Q: What does HSE06 with r2SCAN's spin-orbit shift give for a vertical PtSSe/MoxW1−xSe2 (x = 0.75) heterostructure of monolayers?
A: The calculated bandgap of Mo0.75W0.25Se2 is 1.78 eV and the calculated bandgap of PtSSe is 2.11 eV.